First-principles data

Q: What does PBE give for AsNbO4 [Cmmm, orthorhombic] (remark: doubtful: the gap is so narrow that the bands may be inverted)?
A: The reciprocal of the direction-averaged inverse hole effective mass is 1.316 m0.

Q: What does LDA (VWN) give for Sc5YN6 [C2/m, monoclinic]?
A: The electronic density of states near the Fermi level (within about 0.4 eV) is 0.045 states/eV per atom.